Relaxed structures from a DFT study of the reaction S-S + HCl → S-Cl + H-S of one molecule with one S-S bond in amorphous GeS2

They can include metastable forms, forms that only their symmetry keeps from distorting, and reference structures, such as a clean host or a free molecule. Many lattices were held, and may come from another functional. Learned potentials proposed many of the starting structures, and made any amorphous part.

A cell of the film after the reaction (1 Cl, 34 Ge, 1 H and 68 S atoms), relaxed in r2SCAN+rVV10:
104
Lattice="13.7177 0.3392 -0.3942 0.3244 13.7285 0.0822 -0.3886 0.0841 14.7193" pbc="T T T"
S 9.992 8.02 -0.005
S 12.742 9.979 -0.046
S 13.012 2.464 0.12
S 2.162 10.637 0.14
Ge 4.907 7.379 0.346
S 2.848 6.481 0.573
S 6.812 6.292 0.7
S 10.245 4.412 0.855
Ge 8.64 13.11 0.971
Ge 8.576 2.999 1.189
S 12.928 6.538 1.184
Ge 11.83 8.489 1.254
S 9.458 11.13 1.316
S 2.485 0.279 1.372
S 9.861 0.994 1.425
S 4.416 3.347 1.416
S 5.176 9.174 1.655
S 6.709 13.841 1.83
S 13.2 12.93 2.08
Ge 0.415 0.952 2.244
Ge 3.298 5.081 2.226
S 11.092 3.886 2.637
S 7.546 3.607 3.058
S 1.513 4.254 3.298
S 9.199 6.798 3.269
Ge 11.609 13.734 3.282
S 11.728 9.241 3.356
Ge 0.256 6.079 3.544
S 4.768 6.022 3.616
Ge 9.349 4.673 3.867
S 1.466 7.892 4.005
H 4.316 9.523 3.994
Ge 6.738 13.895 4.056
S 4.611 1.42 4.25
S 10.477 12.104 4.282
S 11.892 1.694 4.53
Ge 10.959 7.468 4.467
S 6.178 11.831 4.683
S 12.616 6.017 4.889
Ge 3.388 7.221 4.902
S 8.085 1.095 5.136
S 4.186 9.252 5.313
S 9.586 4.411 6.062
Ge 9.544 13.095 6.051
S 6.74 6.981 6.224
S 0.31 12.119 6.22
Ge 12.483 0.484 6.319
Ge 4.725 1.857 6.424
S 10.116 8.094 6.435
S 6.15 3.591 6.65
S 2.578 2.346 6.694
S 3.197 6.139 6.845
Ge 8.767 6.353 6.891
Ge 6.39 12.075 6.881
Ge 5.326 5.567 7.269
S 8.52 11.613 7.334
S 10.982 13.772 7.567
S 5.634 0.334 7.792
S 13.39 1.821 7.839
S 5.333 10.431 7.989
Ge 1.031 11.598 8.273
Ge 1.869 1.14 8.424
S 1.592 9.446 8.357
S 2.855 12.774 8.747
S 13.351 4.977 8.914
S 10.304 3.152 9.089
S 8.992 6.323 9.108
S 12.082 8.438 9.358
S 5.295 5.906 9.479
S 13.189 11.949 9.495
Cl 5.888 11.05 9.851
Ge 0.089 9.481 10.025
S 2.641 2.375 10.077
Ge 7.315 5.232 10.151
S 7.069 3.011 10.338
Ge 11.993 3.896 10.322
Ge 13.02 6.662 10.327
S 9.304 13.716 10.461
Ge 9.122 2.199 10.701
S 12.909 2.03 11.13
S 1.32 6.973 11.474
S 11.645 5.597 11.744
S 0.936 8.925 12.011
Ge 2.241 1.587 12.14
S 7.833 6.13 12.152
S 9.514 10.657 12.202
Ge 9.716 12.868 12.484
S 1.584 13.345 12.51
S 9.832 2.795 12.723
S 4.464 5.069 12.687
Ge 11.759 1.688 13.041
Ge 11.209 8.971 12.952
S 4.269 1.537 13.099
S 4.322 8.535 13.126
S 1.461 3.38 13.252
S 11.722 13.204 13.334
S 7.839 13.508 13.534
Ge 6.463 5.118 13.588
Ge 3.551 3.457 13.961
S 4.701 12.175 13.994
S 6.88 2.967 14.129
Ge 8.119 10.029 14.23
Ge 3.91 10.213 14.544
Ge 2.56 12.777 14.454

A cell of the film with the gas or its products, at a minimum along the reaction's path (1 Cl, 34 Ge, 1 H and 68 S atoms), relaxed in r2SCAN+rVV10:
104
Lattice="14.9965 0.2922 0.1177 0.3114 13.8391 -0.1146 0.1406 -0.1104 13.7035" pbc="T T T"
S 11.939 0.369 0.256
S 3.31 3.685 0.423
Ge 11.66 5.282 0.403
Ge 1.707 1.678 0.542
S 12.53 10.448 0.554
S 6.196 5.619 0.745
S 1.522 10.047 0.712
S 8.551 1.959 0.934
S 9.624 5.543 1.205
S 2.864 0.05 1.291
Ge 14.933 4.877 1.516
Ge 12.363 12.438 1.468
Ge 10.377 0.952 1.734
S 15.038 2.678 1.921
Ge 4.825 4.375 1.982
S 4.9 8.94 2.078
Ge 9.3 3.615 2.237
S 12.957 5.527 2.226
Ge 5.983 7.036 2.499
S 14.343 12.674 2.502
S 10.492 12.795 2.624
S 5.19 2.309 2.734
S 1.449 5.643 2.652
S 8.331 9.402 2.688
S 6.018 12.341 2.706
S 14.239 8.863 2.922
S 11.066 2.581 3.098
Ge 6.32 10.216 3.228
S 7.919 7.578 3.533
S 4.585 5.746 3.695
S 7.987 4.378 3.854
Ge 14.291 10.908 3.867
Ge 0.334 7.045 4.005
Ge 6.692 2.657 4.35
S 7.868 0.778 4.541
Ge 6.58 13.1 4.744
S 12.358 11.155 4.914
S 1.064 11.134 4.954
S 12.123 7.331 5.21
S 2.035 7.673 5.299
S 6.051 10.09 5.469
S 13.86 6.359 5.556
S 4.696 13.713 5.768
S 7.565 11.432 5.859
Ge 12.389 9.348 6.205
S 1.363 1.42 6.255
S 5.867 3.295 6.316
H 6.528 7.854 6.295
Ge 1.076 9.393 6.331
Cl 6.353 6.576 6.402
S 12.884 2.56 6.619
S 9.488 3.071 6.555
S 10.433 9.878 7.132
S 2.878 4.609 7.267
Ge 7.561 2.652 7.624
S 9.655 6.317 7.612
S 14.164 9.31 7.583
S 2.597 10.199 7.713
Ge 14.59 1.645 7.761
Ge 11.086 2.302 7.896
Ge 5.111 0.094 8
Ge 2.267 2.562 7.952
S 14.498 13.334 8.092
S 7.303 0.518 8.2
S 10.537 0.251 8.482
Ge 9.967 8.294 8.593
S 5.332 11.993 8.987
S 3.896 1.574 9.141
S 4.574 7.325 9.132
Ge 3.015 5.733 9.185
S 0.452 2.625 9.256
Ge 2.825 8.679 9.33
Ge 9.34 5.058 9.415
S 7.98 8.805 9.425
S 7.455 3.871 9.49
S 1.247 7.086 9.454
Ge 12.716 13.521 9.481
S 11.245 3.815 9.616
S 11.702 8.087 9.96
S 12.423 11.5 10.238
Ge 14.818 11.239 10.363
S 8.651 12.28 10.724
S 12.983 1.389 10.849
S 3.271 4.224 10.806
Ge 6.4 12.409 10.965
S 2.985 10.079 11.05
Ge 8.254 10.14 11.206
S 9.11 5.867 11.481
Ge 10.934 2.276 11.624
Ge 10.577 7.531 11.773
S 14.841 8.975 11.995
S 6.191 10.389 11.974
S 1.808 1.322 12.122
S 5.381 0.288 12.197
S 15.026 12.569 12.362
Ge 3.478 13.2 12.506
Ge 2.008 8.783 12.562
Ge 2.542 5.147 12.706
S 9.553 9.242 12.762
S 0.353 4.957 12.906
S 12.48 3.436 12.997
S 3.473 7.135 12.992
S 12.228 7.14 13.174
Ge 14.732 10.729 13.472

A cell of the film with the gas or its products, at a minimum along the reaction's path (1 Cl, 34 Ge, 1 H and 68 S atoms), relaxed in r2SCAN+rVV10:
104
Lattice="14.9965 0.2922 0.1177 0.3114 13.8391 -0.1146 0.1406 -0.1104 13.7035" pbc="T T T"
S 11.961 0.357 0.259
S 3.315 3.649 0.414
Ge 11.652 5.235 0.423
Ge 1.75 1.611 0.541
S 12.538 10.416 0.51
S 6.299 5.431 0.7
S 1.535 9.947 0.681
S 8.549 1.954 0.886
S 3.254 13.833 1.143
S 9.641 5.537 1.27
Ge 12.352 12.402 1.439
Ge 14.934 4.783 1.512
S 5.5 8.966 1.485
Ge 10.363 0.927 1.709
S 15.065 2.584 1.915
Ge 4.789 4.419 1.988
Ge 9.258 3.585 2.242
S 12.962 5.426 2.237
Ge 6.161 7.015 2.312
S 14.307 12.6 2.528
S 10.459 12.753 2.564
S 1.402 5.564 2.688
S 6.213 12.232 2.749
S 4.983 2.392 2.897
S 14.171 8.787 2.909
S 11.01 2.536 3.115
Ge 6.367 10.085 3.221
S 8.447 9.316 3.369
S 4.557 6 3.516
S 7.905 7.368 3.714
S 7.93 4.37 3.844
Ge 14.216 10.824 3.875
Ge 0.23 6.954 4.01
Ge 6.6 2.699 4.397
S 7.853 0.895 4.462
Ge 6.785 13.036 4.771
S 5.022 9.328 4.889
S 12.279 11.078 4.922
S 0.992 11.038 4.965
S 12.02 7.278 5.239
S 1.924 7.56 5.322
S 13.748 6.287 5.57
S 8.292 11.858 5.842
S 4.847 13.511 5.772
S 1.313 1.271 6.21
Ge 12.315 9.29 6.241
H 7.476 10.84 6.193
Ge 1.008 9.303 6.344
S 5.859 3.377 6.388
Cl 6.211 9.017 6.5
S 12.852 2.523 6.613
S 9.462 3.103 6.586
S 2.754 4.479 7.208
S 10.396 9.865 7.226
S 14.099 9.239 7.61
Ge 14.542 1.538 7.72
Ge 7.546 2.684 7.673
S 9.376 6.359 7.671
S 2.567 10.096 7.697
Ge 11.061 2.311 7.909
Ge 2.222 2.417 7.899
Ge 5.481 13.87 7.893
S 14.399 13.244 8.057
S 7.318 0.566 8.27
S 10.485 0.264 8.502
Ge 9.867 8.291 8.674
S 4.556 7.136 8.937
S 5.465 11.945 9.014
S 3.845 1.451 9.102
Ge 2.962 5.589 9.126
S 0.43 2.472 9.232
Ge 2.853 8.544 9.272
Ge 9.286 5.061 9.477
S 1.243 6.99 9.452
Ge 12.659 13.49 9.486
S 7.447 3.825 9.587
S 11.233 3.861 9.605
S 7.926 8.851 9.576
S 11.622 8.014 9.998
Ge 14.805 11.222 10.341
S 12.401 11.476 10.279
S 12.946 1.367 10.834
S 3.229 4.104 10.767
S 8.735 12.3 10.814
S 3.07 9.935 10.998
Ge 6.478 12.472 10.991
Ge 8.27 10.184 11.347
Ge 10.897 2.28 11.586
S 9.069 5.841 11.558
Ge 10.537 7.5 11.85
S 14.848 8.932 11.95
S 5.408 0.388 12.126
S 1.824 1.27 12.119
S 6.223 10.525 12.117
S 15.073 12.522 12.355
Ge 2.018 8.703 12.515
Ge 3.558 13.192 12.46
Ge 2.52 5.053 12.666
S 0.332 4.886 12.905
S 3.467 7.033 12.923
S 9.54 9.21 12.884
S 12.439 3.385 13.006
S 12.232 7.091 13.194
Ge 14.751 10.674 13.447

A cell of the film after the reaction (1 Cl, 34 Ge, 1 H and 68 S atoms), relaxed in r2SCAN+rVV10:
104
Lattice="14.9965 0.2922 0.1177 0.3114 13.8391 -0.1146 0.1406 -0.1104 13.7035" pbc="T T T"
S 11.947 0.342 0.236
S 3.304 3.65 0.444
Ge 11.65 5.231 0.364
Ge 1.741 1.606 0.544
S 12.508 10.412 0.48
S 1.492 9.957 0.686
S 6.2 5.595 0.761
S 8.544 1.943 0.892
S 9.623 5.519 1.173
S 3.243 13.831 1.157
Ge 12.339 12.391 1.422
Ge 14.919 4.781 1.49
Ge 10.365 0.924 1.698
S 15.044 2.582 1.9
Ge 4.815 4.372 1.998
S 5.134 8.979 2.109
Ge 9.284 3.595 2.208
S 12.938 5.433 2.188
Ge 6.059 7.008 2.535
S 14.288 12.583 2.518
S 10.456 12.755 2.559
S 1.357 5.566 2.691
S 5.157 2.312 2.78
S 6.292 12.234 2.789
S 14.103 8.778 2.887
S 8.523 9.261 2.858
S 11.041 2.546 3.075
Ge 6.534 10.119 3.432
S 8.016 7.419 3.609
S 4.583 5.763 3.696
S 7.99 4.403 3.823
Ge 14.184 10.806 3.866
Ge 15.118 7.216 4.111
Ge 6.672 2.72 4.361
S 7.933 0.924 4.529
Ge 6.812 13.108 4.765
S 0.974 10.981 4.948
S 12.262 11.098 4.931
S 11.912 7.308 5.187
S 1.797 7.47 5.342
S 13.603 6.256 5.515
Cl 4.835 8.252 5.574
S 6.282 9.737 5.642
S 8.243 11.661 5.686
S 4.88 13.564 5.776
S 1.366 1.296 6.228
Ge 12.268 9.292 6.223
Ge 0.955 9.256 6.342
S 5.908 3.384 6.352
S 12.902 2.53 6.61
S 9.511 3.107 6.56
H 7.865 11.882 6.964
S 2.842 4.495 7.244
S 10.355 9.87 7.211
Ge 7.591 2.661 7.624
S 9.334 6.34 7.634
S 14.038 9.197 7.6
Ge 14.588 1.553 7.731
S 2.476 10.089 7.714
Ge 11.102 2.315 7.892
Ge 2.264 2.445 7.921
Ge 5.177 0.047 8.024
S 14.451 13.253 8.059
S 7.344 0.536 8.237
S 10.523 0.262 8.458
Ge 9.816 8.277 8.632
S 4.576 7.185 9.004
S 5.484 11.935 8.989
S 3.869 1.457 9.139
S 0.463 2.503 9.24
Ge 3.013 5.607 9.165
Ge 2.833 8.553 9.287
Ge 9.281 5.043 9.441
S 1.257 6.966 9.478
S 7.883 8.853 9.534
Ge 12.684 13.483 9.459
S 7.47 3.765 9.555
S 11.242 3.865 9.588
S 11.591 7.996 9.93
S 12.389 11.473 10.241
Ge 14.792 11.196 10.324
S 12.961 1.363 10.807
S 3.294 4.129 10.809
S 8.722 12.281 10.799
S 3.042 9.952 11.009
Ge 6.469 12.44 11.001
Ge 8.26 10.156 11.313
S 9.044 5.837 11.51
Ge 10.914 2.271 11.568
Ge 10.529 7.482 11.791
S 14.836 8.918 11.943
S 5.397 0.355 12.13
S 1.825 1.258 12.123
S 6.223 10.489 12.118
S 15.049 12.512 12.329
Ge 2.001 8.71 12.526
Ge 3.537 13.171 12.477
Ge 2.541 5.074 12.693
S 9.548 9.19 12.834
S 0.351 4.871 12.883
S 12.46 3.37 12.976
S 3.459 7.064 12.988
S 12.241 7.07 13.111
Ge 14.724 10.669 13.427

A cell of the film after the gas was taken out (34 Ge and 68 S atoms), relaxed in r2SCAN+rVV10:
102
Lattice="14.9965 0.2922 0.1177 0.3114 13.8391 -0.1146 0.1406 -0.1104 13.7035" pbc="T T T"
S 11.949 0.365 0.229
S 3.345 3.704 0.445
Ge 11.662 5.293 0.38
Ge 1.75 1.691 0.54
S 12.554 10.444 0.505
S 1.543 10.029 0.661
S 6.209 5.627 0.807
S 8.56 1.971 0.92
S 9.639 5.562 1.219
S 2.905 0.054 1.268
Ge 12.365 12.428 1.432
Ge 14.955 4.883 1.484
Ge 10.385 0.948 1.708
S 15.067 2.687 1.907
Ge 4.84 4.383 2.041
S 4.968 8.945 2.119
Ge 9.316 3.619 2.231
S 12.978 5.544 2.186
S 14.323 12.66 2.503
S 1.454 5.658 2.634
Ge 6.008 7.034 2.569
S 10.484 12.782 2.577
S 6.088 12.31 2.744
S 5.189 2.316 2.786
S 14.219 8.858 2.904
S 8.386 9.341 2.867
S 11.079 2.57 3.081
Ge 6.368 10.196 3.327
S 7.907 7.517 3.683
S 4.604 5.756 3.768
S 8.011 4.371 3.858
Ge 14.255 10.895 3.865
Ge 0.31 7.039 3.987
Ge 6.705 2.669 4.391
S 7.874 0.792 4.572
Ge 6.593 13.1 4.782
S 12.314 11.115 4.905
S 1.02 11.129 4.959
S 12.096 7.283 5.227
S 2.005 7.67 5.289
S 13.852 6.335 5.543
S 6.065 10.079 5.551
S 4.697 13.73 5.776
S 7.554 11.447 5.932
Ge 12.348 9.311 6.205
S 1.344 1.359 6.266
Ge 1.042 9.383 6.326
S 5.913 3.389 6.35
S 12.878 2.566 6.64
S 9.482 3.082 6.577
S 10.371 9.848 7.095
S 2.823 4.554 7.228
S 9.303 6.345 7.615
S 14.132 9.287 7.582
Ge 7.564 2.641 7.651
S 2.573 10.2 7.693
Ge 14.572 1.619 7.77
Ge 11.08 2.332 7.92
Ge 2.256 2.512 7.949
Ge 5.11 0.082 8.008
S 14.446 13.314 8.094
S 7.301 0.501 8.184
S 10.504 0.287 8.509
Ge 9.832 8.299 8.571
S 4.615 7.265 8.873
S 5.352 12 9.03
S 3.901 1.567 9.144
Ge 3.049 5.692 9.126
S 0.453 2.58 9.267
Ge 2.893 8.643 9.252
Ge 9.255 5.065 9.436
S 1.31 7.064 9.454
S 7.907 8.907 9.473
Ge 12.677 13.522 9.496
S 7.463 3.757 9.578
S 11.224 3.905 9.594
S 11.604 7.998 9.871
S 12.411 11.495 10.25
Ge 14.816 11.248 10.319
S 8.692 12.348 10.743
S 12.953 1.409 10.835
S 3.338 4.22 10.785
S 3.079 10.018 10.993
Ge 6.443 12.487 10.986
Ge 8.273 10.217 11.25
S 9.022 5.899 11.493
Ge 10.91 2.329 11.592
Ge 10.533 7.528 11.744
S 14.867 8.971 11.943
S 1.84 1.356 12.118
S 6.242 10.514 12.083
S 5.408 0.391 12.167
S 15.061 12.568 12.321
Ge 2.037 8.772 12.506
Ge 3.529 13.245 12.469
Ge 2.586 5.141 12.684
S 9.6 9.278 12.757
S 0.393 4.95 12.873
S 12.464 3.423 13.003
S 3.508 7.132 12.953
S 12.231 7.121 13.087
Ge 14.756 10.724 13.424

A cell of the film with the gas or its products, at a minimum along the reaction's path (1 Cl, 34 Ge, 1 H and 68 S atoms), relaxed in r2SCAN+rVV10:
104
Lattice="14.6854 0.0583 -0.0755 0.0581 14.6414 -0.42 -0.0757 -0.42 13.9816" pbc="T T T"
Ge 13.638 11.743 -0.178
S 0.413 10.073 0.065
S 7.658 11.125 0.517
Ge 7.657 13.335 0.546
S 9.88 14.092 0.464
S 8.17 6.051 0.575
S 14.602 13.573 0.639
S 11.79 10.97 0.882
Ge 7.507 3.956 0.967
Ge 1.647 7.254 1.114
S 3.115 8.942 1.124
S 9.375 3.012 1.823
S 2.446 5.379 2.039
Ge 10.964 12.65 1.99
S 3.258 12.218 2.066
S 5.687 3.859 2.242
S 5.681 7.608 2.5
S 14.66 7.667 2.466
Ge 1.16 12.863 2.477
S 7.018 0.039 2.647
Ge 9.036 0.96 2.551
Ge 7.801 7.001 2.566
Ge 8.107 10.592 2.649
S 9.249 8.689 2.726
Ge 2.527 10.238 2.846
S 12.285 14.029 3.071
S 0.482 10.963 3.444
Ge 0.806 5.761 3.502
S 9.546 12.026 3.567
S 13.994 4.189 3.675
S 6.3 11.009 3.845
S 0.929 0.195 3.961
S 4.691 14.22 4.068
Ge 6.559 4.335 4.227
S 8.403 5.581 4.181
Ge 5.461 8.974 4.255
Ge 10.582 0.597 4.449
S 3.321 9.34 4.738
S 7.273 2.424 5.16
S 11.587 2.425 5.181
Ge 2.699 0.351 5.286
S 4.943 5.282 5.443
Ge 5.346 1.368 5.64
S 3.408 2.478 5.586
S 1.382 5.952 5.647
Ge 14.325 4.626 5.84
S 6.603 8.527 6.088
S 11.918 11.626 6.167
S 14.061 8.586 6.277
S 9.773 -0.108 6.407
S 10.337 8.298 6.404
S 12.454 5.418 6.73
Ge 6.225 6.447 6.838
Ge 12.283 9.47 6.838
S 2.277 14.106 6.847
S 0.24 2.698 6.955
Ge 11.375 1.304 7.136
S 8.219 5.617 7.4
S 4.878 11.646 7.397
S 13.255 0.172 7.577
S 5.949 0.581 7.619
S 8.713 11.099 7.727
Ge 4.348 13.815 7.677
Ge 12.572 12.819 7.884
Ge 9.664 9.158 8.308
S 3.165 10.939 8.278
S 14.603 12.05 8.53
S 10.601 2.636 8.712
Ge 11.966 4.42 8.675
S 5.4 6.627 8.905
Ge 0.709 3.409 9.006
S 2.317 4.974 9.098
S 11.71 9.622 9.155
Ge 7.588 6.358 9.394
Ge 9.241 12.355 9.448
S 11.101 13.553 9.418
S 7.498 13.747 9.605
S 10.811 5.975 9.687
Ge 12.775 7.356 9.745
S 4.14 14.023 9.905
S 1.554 1.601 10.038
S 5.219 2.906 10.017
S 8.409 8.349 9.968
S 13.671 4.204 10.107
Ge 3.585 11.895 10.278
S 0.642 9.054 10.419
Ge 0.133 11.227 10.68
Ge 3.431 4.01 10.774
S 5.373 10.768 11.05
H 14.146 1.039 11.138
S 8.102 5.014 11.094
Ge 6.929 12.339 11.228
S 8.937 11.366 11.461
Ge 6.2 4.046 11.647
S 12.956 11.775 11.732
S 1.896 12.142 11.725
S 1.997 2.612 11.784
S 12.475 7.759 12.078
Cl 13.356 0.941 12.156
S 4.465 5.335 12.259
Ge 14.563 8.3 12.307
S 1.128 6.44 12.95
S 6.361 13.706 12.919
S 6.859 2.474 13.104

A cell of the film with the gas or its products, at a minimum along the reaction's path (1 Cl, 34 Ge, 1 H and 68 S atoms), relaxed in r2SCAN+rVV10:
104
Lattice="14.6854 0.0583 -0.0755 0.0581 14.6414 -0.42 -0.0757 -0.42 13.9816" pbc="T T T"
Ge 13.563 11.774 -0.238
Cl 3.598 2.505 0.101
S 0.328 10.106 0.07
S 9.825 14.202 0.402
S 7.488 11.268 0.501
Ge 7.579 13.48 0.467
S 8.255 6.172 0.577
S 14.527 13.603 0.58
S 11.676 11.043 0.791
Ge 7.659 4.062 0.99
S 3.029 8.985 1.118
Ge 1.588 7.277 1.196
Ge 10.889 12.73 1.917
S 9.461 3.145 1.995
S 3.189 12.259 2.021
S 5.751 3.988 2.143
S 2.431 5.434 2.143
Ge 1.094 12.913 2.426
S 6.96 0.246 2.524
Ge 9.024 1.055 2.526
Ge 7.788 7.122 2.542
S 5.659 7.709 2.468
S 14.646 7.71 2.599
Ge 8.002 10.713 2.616
S 9.193 8.844 2.702
Ge 2.462 10.291 2.837
S 12.233 14.064 3.029
S 0.418 11.032 3.43
S 9.442 12.168 3.492
Ge 0.81 5.807 3.63
S 14.016 4.214 3.773
S 0.874 0.267 3.859
S 6.24 11.071 3.896
S 4.643 14.318 3.886
Ge 6.542 4.426 4.164
S 8.36 5.721 4.187
Ge 5.408 9.022 4.261
Ge 10.531 0.622 4.428
S 3.257 9.377 4.719
S 7.223 2.506 5.107
Ge 2.656 0.394 5.169
S 11.538 2.444 5.182
S 4.873 5.327 5.341
Ge 5.296 1.42 5.526
S 3.345 2.513 5.534
S 1.381 5.95 5.788
Ge 14.324 4.615 5.95
S 6.465 8.541 6.144
S 11.791 11.56 6.078
S 13.931 8.531 6.191
S 9.699 -0.085 6.375
S 10.215 8.223 6.366
S 2.254 14.052 6.686
S 12.431 5.409 6.792
Ge 6.119 6.426 6.816
Ge 12.152 9.409 6.764
S 0.164 2.632 7.006
Ge 11.335 1.285 7.108
S 4.858 11.601 7.317
S 13.19 0.08 7.437
S 8.114 5.577 7.364
S 5.918 0.547 7.466
Ge 4.321 13.777 7.521
S 8.621 11.061 7.674
Ge 12.493 12.751 7.776
S 3.125 10.92 8.179
Ge 9.543 9.104 8.261
S 14.492 11.88 8.406
Ge 11.914 4.405 8.717
S 10.609 2.573 8.751
S 5.274 6.467 8.886
S 11.594 9.588 9.093
Ge 0.555 3.091 9.152
S 11.048 13.504 9.324
S 2.413 4.288 9.352
Ge 7.469 6.288 9.364
Ge 9.168 12.326 9.381
S 7.455 13.756 9.504
S 10.76 5.965 9.717
Ge 12.707 7.379 9.731
S 4.071 14.045 9.737
S 8.25 8.316 9.895
S 0.834 1.097 10.12
S 5.377 2.513 10.22
S 13.63 4.21 10.153
Ge 3.512 11.932 10.162
S 0.628 9.026 10.45
Ge 0.072 11.199 10.601
H 14.396 1.328 10.768
S 5.289 10.826 10.985
Ge 3.478 3.361 11.08
S 8.069 4.998 11.066
Ge 6.855 12.388 11.153
S 8.845 11.378 11.408
S 1.811 12.207 11.591
Ge 6.286 3.868 11.7
S 12.914 11.816 11.658
S 12.409 7.803 12.064
S 4.454 4.971 12.327
Ge 14.505 8.299 12.334
S 2.347 1.894 12.376
S 6.296 13.805 12.804
S 1.027 6.428 13.041
S 7.284 2.471 13.151

A cell of the film after the reaction (1 Cl, 34 Ge, 1 H and 68 S atoms), relaxed in r2SCAN+rVV10:
104
Lattice="14.6854 0.0583 -0.0755 0.0581 14.6414 -0.42 -0.0757 -0.42 13.9816" pbc="T T T"
Ge 13.532 11.758 -0.215
Cl 3.714 2.336 0.066
S 0.288 10.083 0.105
S 9.82 14.216 0.422
S 7.475 11.286 0.525
Ge 7.574 13.497 0.481
S 8.271 6.189 0.613
S 14.502 13.591 0.587
S 11.642 11.041 0.82
Ge 7.679 4.078 1.019
S 2.998 8.964 1.139
Ge 1.567 7.247 1.229
Ge 10.866 12.736 1.942
S 9.471 3.16 2.038
S 3.163 12.248 2.031
S 5.754 4.001 2.149
S 2.433 5.404 2.161
Ge 1.067 12.907 2.432
S 6.952 0.273 2.528
Ge 9.021 1.068 2.547
S 5.65 7.716 2.486
Ge 7.781 7.137 2.573
Ge 7.976 10.731 2.645
S 14.643 7.667 2.654
S 9.175 8.867 2.743
Ge 2.433 10.281 2.851
S 12.215 14.061 3.059
S 0.393 11.03 3.449
S 9.413 12.189 3.517
Ge 0.829 5.764 3.67
S 14.046 4.162 3.819
S 0.847 0.272 3.85
S 6.208 11.08 3.917
S 4.618 14.347 3.862
Ge 6.53 4.443 4.175
S 8.348 5.735 4.218
Ge 5.385 9.026 4.28
Ge 10.513 0.622 4.458
S 3.232 9.369 4.734
S 7.202 2.52 5.122
Ge 2.632 0.411 5.151
S 11.519 2.447 5.21
S 4.854 5.334 5.348
Ge 5.272 1.438 5.519
S 3.316 2.525 5.54
S 1.385 5.925 5.831
Ge 14.329 4.588 5.995
S 11.777 11.528 6.09
S 6.446 8.542 6.16
S 13.926 8.511 6.247
S 9.687 -0.083 6.407
S 10.201 8.202 6.392
S 2.244 14.026 6.656
S 12.424 5.382 6.808
Ge 6.093 6.428 6.835
Ge 12.139 9.385 6.795
Ge 11.34 1.275 7.13
S 0.149 2.61 7.077
S 4.845 11.589 7.321
S 13.186 0.041 7.399
S 8.085 5.578 7.389
S 5.896 0.549 7.454
Ge 4.31 13.767 7.502
S 8.602 11.054 7.676
Ge 12.479 12.733 7.777
S 3.103 10.919 8.172
Ge 9.519 9.097 8.277
S 14.481 11.881 8.433
Ge 11.908 4.402 8.748
S 10.648 2.542 8.803
S 5.238 6.461 8.902
S 11.563 9.584 9.12
Ge 0.521 3.094 9.221
S 11.039 13.496 9.326
S 2.41 4.244 9.412
Ge 7.433 6.29 9.388
Ge 9.152 12.328 9.376
H 1.545 0.601 9.545
S 7.439 13.761 9.503
S 10.724 5.959 9.719
S 4.02 14.047 9.714
Ge 12.672 7.372 9.756
S 8.211 8.322 9.906
S 13.623 4.277 10.191
Ge 3.482 11.928 10.158
S 0.59 1.166 10.318
S 5.372 2.468 10.288
S 0.595 9.006 10.486
Ge 0.042 11.181 10.624
S 5.269 10.844 10.988
Ge 3.464 3.305 11.139
S 8.035 5.008 11.095
Ge 6.844 12.399 11.161
S 8.83 11.383 11.407
S 1.792 12.196 11.599
Ge 6.273 3.853 11.746
S 12.885 11.798 11.68
S 12.373 7.779 12.094
S 2.331 1.829 12.421
S 4.428 4.92 12.393
Ge 14.466 8.275 12.37
S 6.298 13.819 12.813
S 0.988 6.403 13.077
S 7.331 2.481 13.182

A cell of the film after the gas was taken out (34 Ge and 68 S atoms), relaxed in r2SCAN+rVV10:
102
Lattice="14.6854 0.0583 -0.0755 0.0581 14.6414 -0.42 -0.0757 -0.42 13.9816" pbc="T T T"
Ge 13.64 11.753 -0.182
S 0.41 10.08 0.062
S 7.649 11.126 0.515
Ge 7.652 13.335 0.541
S 9.874 14.096 0.464
S 8.173 6.051 0.562
S 14.609 13.573 0.65
S 11.783 10.98 0.863
Ge 7.504 3.957 0.953
Ge 1.634 7.253 1.123
S 3.103 8.94 1.122
S 9.367 3.012 1.82
S 2.433 5.381 2.049
Ge 10.96 12.653 1.984
S 3.26 12.213 2.078
S 5.686 3.861 2.232
S 5.681 7.607 2.493
S 14.651 7.671 2.479
Ge 1.164 12.86 2.491
S 7.009 0.037 2.642
Ge 9.026 0.962 2.553
Ge 7.802 7.001 2.552
Ge 8.105 10.591 2.646
S 9.249 8.69 2.718
Ge 2.524 10.23 2.85
S 12.28 14.034 3.066
S 0.479 10.959 3.447
Ge 0.797 5.765 3.518
S 9.545 12.024 3.562
S 13.981 4.199 3.693
S 6.3 11.005 3.845
S 0.928 0.191 3.972
S 4.69 14.216 4.075
Ge 6.561 4.332 4.217
S 8.403 5.584 4.171
Ge 5.463 8.968 4.253
Ge 10.576 0.599 4.446
S 3.322 9.327 4.737
S 7.274 2.422 5.151
S 11.58 2.429 5.176
Ge 2.7 0.352 5.294
S 4.945 5.277 5.435
Ge 5.348 1.367 5.64
S 3.41 2.478 5.583
S 1.383 5.952 5.66
Ge 14.325 4.627 5.859
S 6.605 8.521 6.085
S 11.921 11.627 6.165
S 14.067 8.587 6.277
S 9.772 -0.108 6.403
S 10.344 8.3 6.405
S 12.458 5.427 6.752
Ge 6.225 6.441 6.833
Ge 12.29 9.472 6.841
S 2.28 14.111 6.857
S 0.24 2.699 6.967
Ge 11.373 1.305 7.13
S 8.22 5.613 7.395
S 4.889 11.651 7.384
S 13.259 0.177 7.552
S 5.953 0.586 7.621
S 8.726 11.105 7.73
Ge 4.354 13.818 7.679
Ge 12.589 12.827 7.872
Ge 9.671 9.16 8.309
S 3.185 10.932 8.272
S 14.616 12.037 8.516
S 10.586 2.637 8.7
Ge 11.961 4.417 8.688
S 5.398 6.623 8.899
Ge 0.7 3.387 9.031
S 2.28 4.985 9.127
S 11.717 9.62 9.158
Ge 7.587 6.358 9.387
Ge 9.26 12.36 9.449
S 11.117 13.566 9.403
S 7.518 13.752 9.604
S 10.802 5.973 9.697
Ge 12.768 7.349 9.757
S 4.152 14.015 9.907
S 1.566 1.592 10.043
S 5.194 2.91 10.016
S 8.406 8.351 9.96
S 13.65 4.17 10.131
Ge 3.611 11.883 10.273
S 0.621 9.049 10.416
Ge 0.152 11.23 10.671
Ge 3.409 4.012 10.79
S 5.403 10.757 11.036
S 8.092 5.01 11.085
Ge 6.946 12.338 11.22
S 8.958 11.371 11.462
Ge 6.186 4.049 11.638
S 12.99 11.84 11.727
S 1.929 12.103 11.728
S 1.985 2.603 11.792
S 12.458 7.777 12.087
S 4.462 5.343 12.262
Ge 14.55 8.302 12.312
S 6.363 13.704 12.908
S 1.107 6.437 12.959
S 6.856 2.475 13.093
